Computed values

formula; space group; case; theory; remark; result
a-In–Ga–Zn–O with cation ratio In:Ga:Zn = 3:1:2; -; "Zn atom (neighbours O at 1.86, 1.91 and 1.97 Å; nearest metal Zn at 2.72 Å; 2.33 Å from the defect) at an O vacancy (charge +2; the missing O was bonded to 1 In, 1 Ga and 2 Zn; nearest metals Zn at 2.0 Å, Zn at 2.3 Å, In at 2.6 Å, Ga at 2.6 Å and In at 3.3 Å)"; DFT (r2SCAN); "such values missed their lab check; a learned potential made the glass"; "⁶⁷Zn quadrupole coupling C_Q (eQV_zz/h) 49.5 MHz; quadrupole asymmetry parameter η 0.54"
hydroxylated m-ZrO2(-111) at a bridging OH coverage of 4.5 nm⁻²; -; "surface Zr atom (bonded to 6 O, and to Cl of the adsorbate; 1.6 Å below the adsorbate-free surface's top heavy atom) beside reacted Cl2 (split into Cl (on Zr) and ClHO (with OH from the slab, on Zr)), coverage 0.75 per nm²"; r2SCAN on r2SCAN+rVV10 geometries; other products may be lower; "net Bader charge of the zirconium atom in the ground state 2.63 e; QTAIM charge of Zr in the presence of the core hole, including the hole's charge 2.68 e"
Co_i in amorphous HfO2; -; charge -1, Fermi level at mid-gap, mean over cells' lowest sites; PBEsol on r2SCAN geometries; "not checked against measurements; a learned potential made the glass; the glass settled further in some cells"; "solution energy relative to bulk Co 2.85 eV; solution energy relative to a free Co atom -2.97 eV"
Ta2Se8I; I422; r2SCAN structure; r2SCAN+SOC; without dispersion, so weakly bound layers or chains may lie too far apart; average carrier speed at the Fermi level 5.25 ×10⁵ m/s
AlMe3 adsorbed on bare IrO2(110); -; coverage 0.83 per nm², reacted: split into AlCH3 (on Ir and O), CH3 (on O) and CH3 (on Ir), 2 Al-C bonds opened; r2SCAN+rVV10; "this method missed its lab check; the thin slab distorts; counts from the monomer, though the vapour can be largely dimers; other products may be lower"; ΔE_ads, reactive, from the gas phase (exothermic < 0) -5.66 eV
diamond-cubic Ge; -; vacancy-fluorine pair (V_{Ge}–F_{i}), net spin 0 μB at charge +1 and 1 μB at charge 0; hybrid DFT (HSE06); such values missed their lab check; "E_rel (q = +1, from the q = 0 geometry) 0.16 eV; HR factor, q = +1, starting at the q = 0 geometry 15; energy of the effective phonon mode at charge +1, 1D configuration coordinate for the +1/0 transition 10 meV; E_rel (q = 0, from the q = +1 geometry) 0.15 eV; HR factor, q = 0, starting at the q = +1 geometry 15; energy of the effective phonon mode at charge 0, 1D configuration coordinate for the +1/0 transition 10 meV"
Cu2O(100) with 5.6 bridging OH per nm² (a model of copper's native oxide); -; reaction O-H* + Mo(NtBu)2(NMe2)2 → O-Mo(NtBu)(NHtBu)(NMe2)2* (Mo(NtBu)2(NMe2)2 = bis(tert-butylimido)bis(dimethylamido)molybdenum), 1.43 nm² cell; HSE06-D3(BJ)//r2SCAN+rVV10; not checked against measurements; ΔE_rxn (separated reactants → adsorbed products) -1.53 eV
SiCl2I* → SiClI* + Cl* step on the Si-terminated PtSi(011) slab (axes b < a < c); -; -; harmonic transition-state theory on optB88-vdW//rev-vdW-DF2; the same calculation in rev-vdW-DF2 missed its lab check on barriers; "log10 of the rate constant of the forward reaction in s⁻¹ at 200 °C 8.8; log10 of the rate constant of the forward reaction in s⁻¹ at 300 °C 9.5; log10 of the rate constant of the forward reaction in s⁻¹ at 400 °C 9.9; log10 k_b (s⁻¹ per site, unit coverages) at 300 °C 6.0"
rock-salt TaC(001) / bcc Mo(110) junction; -; listed from the bottom up, matched at 5:7 surface cells, strained by up to 0.6%, each crystal's close-packed rows turned from the last one's by 9°; RPBE; "the same calculation in r2SCAN missed its lab check; an idealized interface"; Mo-on-TaC work of adhesion 2.69 J/m^2
α-cristobalite SiO2(101) surface with 4.9 single silanol groups per nm²; -; "surface O atom (bonded to H and Si, and to Hf of the adsorbate; level with the adsorbate-free surface's top heavy atom) beside the adsorbed product of the step O-HfCl3* + tBuOH → O-HfCl2(OtBu)* + HCl (earlier: HfCl4 binds at O-H and loses Cl as HCl), coverage 0.61 per nm²"; r2SCAN ΔSCF on r2SCAN+rVV10 geometries; "its lab check passed, but had no case like this; the product may have lower forms"; "O 1s core-electron binding energy (CEBE) from the adsorbate-free substrate's vacuum level on a scale anchored to one measured line 539.34 eV; XPS chemical shift of O 1s from the substrate component 1.37 eV; initial-state contribution to the O 1s core-level shift relative to the substrate peak 1.28 eV; final-state (screening) contribution to the O 1s binding energy shift from the substrate line 0.09 eV"
an adatom of F on free-standing monolayer 1T-SnS2; -; -; r2SCAN+rVV10; "the same atoms are lower as another defect; not checked against measurements"; ΔH_f(q = 0) vs F2 gas -0.76 eV
CH2C(C)CH2_ads → CH2C(C)CH_ads + H_ads on aluminum-terminated RuAl(100); -; -; RPBE//rev-vdW-DF2; -; reaction barrier measured from the adsorbed reactant 1.98 eV